Simulation summary

formula; case; method; remark; distance from C to the nearest host atom [Å]; coordination number of C
additional C atom in a-W64B20N16; mean over cells, at the most stable site; r2SCAN meta-GGA; "a most stable site has a host atom moved to another place, and a lower one may have been missed; a learned potential made the glass"; 1.94; 6